First-principles data

1. orthorhombic cadmium stannate (010), 5.0 Å thick layer: PBEsol electron affinity 4.80 eV
2. wurtzite CuCl (P63mc), (11-20) surface, 5.7 Å film: PBE electron affinity 3.38 eV
3. gallium selenide (P-6m2, hexagonal), 2D slab, thickness 1 layer: PBE+D3 electron affinity 3.87 eV [observed: GaSe (phase not stated): electron affinity = 3.35 eV]
4. beta-cesium chloride (110), 22.5 Å thick layer: HSE06+D3(BJ) electron affinity 1.07 eV
5. chromium(III) fluoride (10-10) (R-3c, rhombohedral), 5.7 Å thick layer: PBEsol electron affinity 5.76 eV
6. GaTeCl, Sn substituting for Ga in a sheet, 1 in 12: LDA electron affinity 5.23 eV
7. Ga<sub>2</sub>S<sub>2</sub>Te (100) (I4<sub>1</sub>md, tetragonal), 14.5 Å thick layer: HSE06@PBE electron affinity 3.13 eV
8. ordered ZnS<sub>0.75</sub>Se<sub>0.25</sub> (010) (Cm, monoclinic), 3.8 Å thick layer: LDA electron affinity 3.17 eV
9. HfZrS2Se2, sheet: rSCAN electron affinity 5.33 eV
10. β-Si3N4 (P63/m), (0001) surface, 5.9 Å film: PBE electron affinity 3.95 eV [observed: Si3N4 (amorphous): electron affinity = 2.1 eV]
11. ordered In<sub>0.5</sub>Al<sub>0.5</sub>N (010) (Pmc2<sub>1</sub>, orthorhombic), 17.3 Å thick layer: HSE06@PBE electron affinity 3.88 eV
12. rutile tin dioxide (110), 6.8 Å thick layer: HSE06@PBE electron affinity 6.47 eV [observed: SnO2 (P42/mnm): electron affinity = 4.8 eV]
13. GST124, 2D slab: HSE06@PBE (remark: doubtful) electron affinity 3.91 eV
14. BiSc<sub>3</sub>Se<sub>2</sub>TeS<sub>3</sub>, 2D slab: LDA (remark: doubtful) electron affinity 5.33 eV
15. CdMnTe2 (Pmn21), (100) surface, 9.2 Å film: PBE (remark: not the ground state) electron affinity 4.14 eV
16. ordered AlP<sub>0.5</sub>As<sub>0.5</sub> (11-20) (R3m, rhombohedral), 13.8 Å thick layer: HSE06 electron affinity 4.39 eV